First-principles data

Q: What does optB88-vdW//rev-vdW-DF2 give for OH adsorbed on Mo(110) precovered with 2.3 (EtCp) per nm² (1.75 nm² cell) (remark: the same calculation in rev-vdW-DF2 missed its lab check on clean surfaces; the clean surface's cell may differ in width)?
A: The change in adsorption energy from the clean surface (positive if weaker) is 0.22 eV.

Q: What does optB88-vdW//rev-vdW-DF2 give for chd adsorbed on Ru(0001) precovered with 1.3 dmpd per nm² (1.59 nm² cell, chd: 1,3-cyclohexadiene, dmpd: 2,4-dimethylpentadienyl) (remark: the same calculation in rev-vdW-DF2 missed its lab check on clean surfaces; the clean surface's cell may differ in width)?
A: The change in adsorption energy from the clean surface (positive if weaker) is 0.27 eV.